DFT results

* tetragonal W₃Mo (P4/mmm): DFT (r2SCAN) elastic constant C13 194.8 GPa, elastic constant C33 534.6 GPa, elastic constant C44 139.4 GPa, Poisson's ratio (Hill average) 0.290, longitudinal speed of sound in a polycrystal 5.491 km/s, transverse speed of sound in a polycrystal 2.987 km/s
* monoclinic SrMg₃SnN₄ (Cm), +0.75% isotropic strain within the (001) plane: hybrid DFT (HSE06) calculated smallest direct gap 2.130 eV, energy relative to the unstrained cell 0.792 meV/atom, mean in-plane stress, positive in tension 1.181 GPa